{"compound": "rhombohedral Al5CuCo4", "space_group": "R-3m", "method": "CHGNet 0.3.0 (machine-learned potential)", "volume [Å3/atom]": 11.9}
{"compound": "Co5Al", "space_group": "P-62m", "system": "+2% biaxial strain in the (0001) plane", "method": "DFT (PBEsol)", "calculated energy band gap [eV]": 0.00}